With r²SCAN, we obtain for a Ga atom (bonded to 4 O; 3.09 Å from the defect) at an O vacancy holding one H (charge +1; as H on metal; the missing O was bonded to 3 In and 1 Zn; nearest metals Zn at 2.0 Å, In at 2.0 Å, In at 2.7 Å, In at 3.1 Å and Ga at 3.3 Å) in InGaZnO4 quenched into the amorphous state at 3 K ps⁻¹ (remark: such values missed their lab check; a learned potential made the glass) a NQCC C_Q for Ga-71 of 7.4 MHz and an asymmetry parameter of the nuclear quadrupole interaction of 0.88.